Simulation summary

| compound | case | method | remark | result |
|---|---|---|---|---|
| solid Mo(C2HF2N)(CO)5 (C2HF2N has SMILES [C-]#[N+]C(F)F) | molecular crystal, space group P-1, 2 formula units per primitive cell, hypothetical packing copied from the Cr analogue | r2SCAN+rVV10//rev-vdW-DF2 | the same calculation in rev-vdW-DF2 missed its lab check on differences between like compounds; melting and decomposition are ignored; a very soft mode may overstate the entropy and pressure | log10 of the vapor pressure in Pa at 25 °C 1.3 |
| solid C8H24B2N2 (SMILES CC(C)(C)[NH+]1[BH2-][NH+](C(C)(C)C)[BH2-]1) | molecular crystal, orthorhombic, Pbca, Z = 4 | r2SCAN-D4//rev-vdW-DF2 | the same calculation in rev-vdW-DF2 missed its lab check on differences between like compounds; melting and decomposition are ignored | log10 of the vapor pressure in Pa at 25 °C 1.3; log10 of the vapor pressure in Pa at 50 °C 2.4; log10 of the vapor pressure in Pa at 100 °C 4.1; log10 of the vapor pressure in Pa at 150 °C 5.5; temperature giving 1 Torr saturation vapor pressure over the solid 316 K |
| crystalline Al2(NiPr2)2H4 | C2/c molecular crystal with 2 formula units in the primitive unit cell | r2SCAN+rVV10//rev-vdW-DF2 | the same calculation in rev-vdW-DF2 missed its lab check on differences between like compounds; melting and decomposition are ignored | log10 of the vapor pressure in Pa at 125 °C 0.7 |
| solid Nd(C12H22NO2)3 (C12H22NO2 has SMILES CCC(C=C([O-])C(C)(C)C)=NCCOC) | molecular crystal, space group P-1, 2 formula units per primitive cell | rev-vdW-DF2 | this method missed its lab check on differences between like compounds; melting and decomposition are ignored; this method overstates metal-organics' vapor pressures, on average over tenfold; this functional's sublimation energies depend on the pseudopotentials | log10 of the vapor pressure in Pa at 25 °C -12.6; log10 of the vapor pressure in Pa at 225 °C 0.3; log10 of the vapor pressure in Pa at 275 °C 2.0; log10 of the vapor pressure in Pa at 325 °C 3.5; temperature giving 1 Torr saturation vapor pressure over the solid 551 K |
| solid Y2(OtBu)2(C5H5)4 | molecular solid, P21/c, 2 f.u. per primitive cell, assumed isostructural with the erbium analogue | rev-vdW-DF2 | this method missed its lab check on differences between like compounds; melting and decomposition are ignored; this method overstates metal-organics' vapor pressures, on average over tenfold; a very soft mode may overstate the entropy and pressure; this functional's sublimation energies depend on the pseudopotentials | log10 of the vapor pressure in Pa at 25 °C -11.0; log10 of the vapor pressure in Pa at 200 °C 0.1; log10 of the vapor pressure in Pa at 250 °C 1.9; log10 of the vapor pressure in Pa at 300 °C 3.3; temperature giving 1 Torr saturation vapor pressure over the solid 532 K |
| solid Pt(C9H5F5NO)2 (C9H5F5NO has SMILES [O-]C(=Cc1ccccn1)C(F)(F)C(F)(F)F) | molecular solid, P21/c, 2 f.u. per primitive cell, assumed isostructural with the palladium analogue | r2SCAN+rVV10//rev-vdW-DF2 | the same calculation in rev-vdW-DF2 missed its lab check on differences between like compounds; melting and decomposition are ignored | log10 of the vapor pressure in Pa at 25 °C -11.0; log10 of the vapor pressure in Pa at 150 °C -2.1; log10 of the vapor pressure in Pa at 200 °C 0.1; log10 of the vapor pressure in Pa at 250 °C 1.9; temperature giving 1 Torr saturation vapor pressure over the solid 531 K |
| solid Rh(C6H8)(C5H4Me) (C6H8 has SMILES C1=CCCC=C1) | molecular solid, P21/c, 4 f.u. per primitive cell, assumed isostructural with the iridium analogue | rev-vdW-DF2 | this method missed its lab check on differences between like compounds; melting and decomposition are ignored; this method overstates metal-organics' vapor pressures, on average over tenfold; this functional's sublimation energies depend on the pseudopotentials | log10 of the vapor pressure in Pa at 25 °C 0.2; log10 of the vapor pressure in Pa at 75 °C 2.6; log10 of the vapor pressure in Pa at 125 °C 4.3; temperature giving 1 Torr saturation vapor pressure over the solid 338 K |